Crystal; Space group; Functional; Number of electrons in occupied 5p states per Sn atom; Occupied Sn 5p band centre relative to EF [eV]
Fe₂NbSn; #225; r2SCAN; 3.1; -4.27